crystal; space group; system; theory; electronic permittivity, as AMSET was given it
In₈Ga₃AlAs₁₂; I4̄, No. 82; temperature: 300, bands: hse06, carriers: electrons, doping: 19; perturbation theory (r2SCAN); 12.3